Computed values

Be1 F8 Ga2 In4 in I4̄m2 by HSE06 -> theoretical band gap 1.88 eV
orthorhombic Mg₂SiO₄(100)/wurtz-stannite Cu₂ZnSiS₄(010) heterostructure, fit 2 by r2SCAN+rVV10 with HSE06 band edges -> valence-band edge of the film above that of the substrate -1.32 eV, conduction-band edge of the film above that of the substrate 2.76 eV
orthorhombic SrSi₆N₈(100) with a cubic CdTe(100) overlayer by r2SCAN+rVV10 -> work of separation per unit area 1.13 J/m2, closest atomic contact across the interface 2.13 Å, interfacial dipole 0.436 eV
cubic ZnS(100)/monoclinic BiO₂(100) heterostructure by r2SCAN+rVV10 with HSE06 band edges -> valence-band edge of the film above that of the substrate 1.49 eV, conduction-band edge of the film above that of the substrate 2.59 eV
rhombohedral Sb₂TeSe₂(0001) with a cubic GaAs(111)A overlayer, fit 2 by r2SCAN+rVV10 -> work of separation per unit area 0.419 J/m2, closest atomic contact across the interface 3.04 Å
D023 hafnium trialuminide in I4/mmm, partner: Mg(0001) by r2SCAN+rVV10 -> r2SCAN+rVV10 work of adhesion Wad with Mg(0001) 1.74 J/m2
orthorhombic Sr₂PdO₃(001) with a tetragonal LaOCl(001) overlayer by r2SCAN+rVV10 -> work of separation per unit area 0.449 J/m2, closest atomic contact across the interface 2.96 Å, interfacial dipole 0.499 eV
Fm-3m MgO(100) on Pa-3 RuSe2(100) by r2SCAN+rVV10 -> work of separation per unit area 0.453 J/m2, closest atomic contact across the interface 2.92 Å, interfacial dipole -0.336 eV
Pnma Cr3C(010) on Fd-3m Ge(111) by r2SCAN+rVV10 with HSE06 band edges (remark: this method failed a lab check: a barrier's change between two metals on one substrate) -> φBn 0.587 eV, φBp 0.0835 eV
tetragonal GeO₂(100)/chalcopyrite AgAlTe₂(110) heterostructure by r2SCAN+rVV10 with HSE06 band edges -> valence-band edge of the film above that of the substrate -3.12 eV, conduction-band edge of the film above that of the substrate -1.33 eV
tetragonal LuPO₄(110) with a SiO₂(101) (P4₁2₁2) overlayer by r2SCAN+rVV10 -> work of separation per unit area 2.01 J/m2, closest atomic contact across the interface 1.69 Å, interfacial dipole 1.94 eV
cubic CsBr(110) with a cubic RbBr(110) overlayer by r2SCAN+rVV10 -> work of separation per unit area 0.243 J/m2, closest atomic contact across the interface 3.52 Å, interfacial dipole -0.238 eV